First-principles data

When the reaction CH3* + H* → CH4(g) (recombinative desorption) at two top atoms that face each other across a trough (In-CH3 and P-H) on otherwise clean InP(110) (1.47 nm² cell) is calculated with r2SCAN+rVV10, the Bader charge of the reacting In atom at the transition state is 0.98 e, the Bader charge of the reacting P atom at the transition state is -0.76 e, the Bader charge of the reacting H atom at the transition state is 0.12 e and the Bader charge of the reacting C atom at the transition state is -0.42 e.
We ran r2SCAN+rVV10 on the reaction NH2* → NH* + H* (decomposition of an adsorbed fragment; the group's H moves to a surface N atom that is three or more bonds from its site, and its N atom bonds to a surface In atom that is two bonds from its site) at two bonded surface atoms (In-NH2 and N-H) on otherwise clean InN(11-20) (1.40 nm² cell) and found that its Bader charge of the reacting In atom at the transition state is 1.53 e and its Bader charge of the reacting H atom at the transition state is 0.49 e.
When the etch step *InCl + HCl(g) → *InCl-Cl + H (on 1 As) (HCl splitting its H-Cl bond; once the site has reacted with 1 HCl) on bare In0.5Ga0.5As(110) (1.46 nm² cell) is calculated with r2SCAN+rVV10 (remark: the alloy is an ordered stand-in; the saddle covers only a later part of the step; charges from the smooth valence density), the Bader charge of the reacting In atom at the transition state is 0.90 e, the Bader charge of the reacting As atom at the transition state is -0.69 e, the Bader charge of the reacting Cl atom at the transition state is -0.47 e and the Bader charge of the reacting H atom at the transition state is 0.28 e.